BaB2C4 (space group C2) by r2SCAN meta-GGA -> mass per unit volume 3.69 g/cc, E_coh 6.72 eV per atom, density of states at the Fermi level 0.009 per eV per atom
Cs2Cd3PbBi4 (space group P-4m2) by r2SCAN meta-GGA -> mass per unit volume 7.46 g/cc, signed distance to the hull of all other phases (positive above) 18 meV atom⁻¹, E_coh 1.93 eV per atom, density of states at the Fermi level 0.24 per eV per atom
iridium(III) iodide (IrI3) (space group Cmcm), no spin by r2SCAN+rVV10 -> mass per unit volume 7.41 g/cc, E_coh 3.09 eV per atom; vs expt.: IrI3 (monoclinic, C2/m): density 7.4 g/cm³
KLaO2 (space group Fd-3m) by r2SCAN meta-GGA -> mass per unit volume 4.74 g/cc, signed distance to the hull of all other phases (positive above) 9 meV atom⁻¹, E_coh 5.47 eV per atom; vs expt.: KLaO2 (α-NaFeO2 type, R-3m): density 4.72 g/cm³ (X-ray density)